DFT results

According to r2SCAN, Al in No. 225 (pulled along [111] under a steady isostatic pressure of 8 GPa, otherwise free to deform, stress and strain zeroed after pressurization) (remark: past the first instability in r2SCAN) has an interatomic distance for the most elongated Al–Al neighbor pair under 20% tensile strain of 3.106 Å, an interatomic distance for the most elongated Al–Al neighbor pair under 22.5% tensile strain of 3.153 Å, an interatomic distance for the most elongated Al–Al neighbor pair under 25% tensile strain of 3.201 Å, an interatomic distance for the most elongated Al–Al neighbor pair under 27.5% tensile strain of 3.249 Å, an interatomic distance for the most elongated Al–Al neighbor pair under 30% tensile strain of 3.298 Å and an interatomic distance for the most elongated Al–Al neighbor pair under 32.5% tensile strain of 3.346 Å.